Formula & Space group & System & Method & Remark & Result \\
\hline
cubic double perovskite Ba$_2$ZnReO$_6$ & - & neutral Re vacancy (VRe), 40-atom simulation cell & r2SCAN & doubtful: the moment doesn't fit the electron count, so bands are partly filled on this k-mesh & total magnetization of the cell 2.333 μB; highest spin moment of any atom 0.211 μB \\
CsHS$_2$O$_7$ & No. 2 & N substitutional on O (NO) (site 7 of 7), 1-in-28 replacement & r2SCAN+rVV10 & - & total magnetization of the cell 1 μB; highest spin moment of any atom 0.537 μB \\
Li2CoGeS4 & Pc & Cu substituting for Co, 1 in 4 & r2SCAN & - & total magnetization of the cell 10 μB; highest spin moment of any atom 2.421 μB \\
8H-zinc sulphide & - & I substitutional on S (IS) (site 4 of 4), x_I = 3.12% & PBEsol & doubtful: the moment doesn't fit the electron count, so bands are partly filled on this k-mesh & total magnetization of the cell 0.774 μB; highest spin moment of any atom 0.038 μB \\
CrAs2 & Pnn2 & S substituting for As, 1 in 24 & r2SCAN & doubtful & total magnetization of the cell 0.027 μB; highest spin moment of any atom 2.750 μB \\
ordered InP$_{0.5}$Sb$_{0.5}$ & No. 6 & neutral P vacancy (VP) (site 1 of 3), 24-atom simulation cell & OFR2 & doubtful & total magnetization of the cell 0.137 μB; highest spin moment of any atom 0.013 μB \\
HfO2 & Pca21 & Ca substituting for Hf, 1 in 8 & r2SCAN+rVV10 & - & total magnetization of the cell 2 μB; highest spin moment of any atom 0.489 μB \\
monoclinic Ba$_2$BiTaO$_6$ & - & Ru substitutional on Bi (RuBi), 1-in-4 replacement & PBEsol & - & total magnetization of the cell 1 μB; highest spin moment of any atom 0.601 μB \\
TlSe-type In$_{0.5}$Ga$_{0.5}$Te & - & Ni substitutional on Ga (NiGa), 1-in-8 replacement & PBEsol+SOC & doubtful: the moment doesn't fit the electron count, so bands are partly filled on this k-mesh & total magnetization of the cell 1.848 μB; highest spin moment of any atom 0.859 μB; largest absolute orbital contribution to an atom's magnetic moment 0.098 μB \\
Ta$_2$VO$_6$ & No. 162 & neutral native vanadium interstitial, 27-atom simulation cell & WC & doubtful: the moment doesn't fit the electron count, so bands are partly filled on this k-mesh & total magnetization of the cell 9.896 μB; highest spin moment of any atom 2.212 μB \\
Cu$_4$O$_3$ & No. 141 & Cl substitutional on O (ClO) (site 1 of 2), 1-in-12 replacement & HSE06 & - & total magnetization of the cell 7 μB; highest spin moment of any atom 0.721 μB \\
two-layer pseudowollastonite (calcium metasilicate) & - & Pt substitutional on Si (PtSi) (site 1 of 2), 1-in-6 replacement & PBEsol & - & total magnetization of the cell 2 μB; highest spin moment of any atom 0.692 μB \\
Ag2Cr3TaS8 & P2/m & neutral Cr vacancy (site 1 of 2), 28-atom cell & r2SCAN & not the ground state & total magnetization of the cell 12.01 μB; highest spin moment of any atom 2.838 μB \\
LiN3 & R-3m & O substituting for N (1-fold site), 1 in 24 & PBEsol & - & total magnetization of the cell 0.998 μB \\
Ag$_2$HgSnS$_2$Te$_2$ & No. 5 & Tl substitutional on Hg (TlHg), 1-in-4 replacement & r2SCAN+D3(BJ)-ATM & doubtful & total magnetization of the cell 0.110 μB; highest spin moment of any atom 0.018 μB \\
MnGaGe & No. 129 & Cu substitutional on Ge (CuGe), 1-in-8 replacement & HSE06 & doubtful & total magnetization of the cell 26.09 μB \\
monoclinic aluminum niobate & - & Hf substitutional on Al (HfAl), 1-in-6 replacement & PBEsol & doubtful & total magnetization of the cell 0.486 μB; highest spin moment of any atom 0.071 μB \\
HfSHBr & - & In substitutional on Hf (InHf) in a sheet, 1-in-9 replacement & r2SCAN & doubtful & total magnetization of the cell 0.500 μB; highest spin moment of any atom 0.035 μB \\
Ba$_4$GaTaO$_8$ & No. 65 & Rb substitutional on Ba (RbBa) (site 1 of 2), x_Rb = 25% & r2SCAN+D3(BJ)-ATM & - & total magnetization of the cell 1 μB; highest spin moment of any atom 0.508 μB \\
cesium tetraiodoferrate(III) & No. 14 & Te substitutional on I (TeI) (site 4 of 4), 1-in-16 replacement & N12 & not the ground state & total magnetization of the cell 19 μB; highest spin moment of any atom 3.399 μB \\
β-tellurium trioxide & - & Rh substitutional on Te (RhTe), 1-in-8 replacement & r2SCAN & - & total magnetization of the cell 3 μB; highest spin moment of any atom 1.140 μB \\
InAsS$_3$ & - & Ti substitutional on As (TiAs) in a sheet, 1-in-4 replacement & LDA & - & total magnetization of the cell 0.996 μB; highest spin moment of any atom 0.520 μB \\
SbAsO$_3$ & - & neutral Sb vacancy (VSb) in a sheet, 30-atom simulation cell & PBEsol & - & total magnetization of the cell 1 μB; highest spin moment of any atom 0.223 μB \\
MnPdNiAu & No. 119 & Ag substitutional on Ni (AgNi), 1-in-8 replacement & PBEsol & doubtful & total magnetization of the cell 0.622 μB \\